We ran SevenNet-0 (machine-learned potential) on Ce2SnSiO8 in No. 119 (biaxially strained by -1% in the (110) plane) and found that its total energy per atom referenced to zero strain is 1.580 meV/atom and its average in-plane stress (tensile positive) is -1.760 GPa. We ran PBEsol on Pt3PdSi4 in No. 6 (biaxially strained by +1.2% in the (100) plane) and found that its atomic volume is 15.0 Å3/atom.